Computed values

rVV10 predicts that Sn3Se2I2 in C2/m (remark: without LO-TO splitting) has a highest zone-center phonon of 143 cm-1.

r2SCAN meta-GGA predicts that LiTlTiF₆ in #149 has a hole mass (harmonic mean over directions) of 1.304 m_e.